Computed values

Hf6Se3Te in Amm2, orthorhombic, (001) biaxial strain, ε = +1.5%
functional: rVV10
remark: without LO-TO splitting
highest zone-center phonon frequency: 190 cm-1

AgInS5Zn3 in P1, triclinic
functional: DFT-PBEsol
remark: without LO-TO splitting
highest zone-center phonon frequency: 343 cm-1

KCuCl2 in R-3m
functional: DFT (LDA)
lowest optical phonon at the zone centre (negative if imaginary): 93.63 cm⁻¹
mean electronic relative permittivity: 2.488
long-wavelength refractive index (mean over directions): 1.577
birefringence (extraordinary less ordinary index): 0.162

NbFe4 in I4/mmm
functional: HISS
remark: doubtful: it relaxed to a cell whose proportions differ from the given one's by over 8%
volume: 14.3 Å³/atom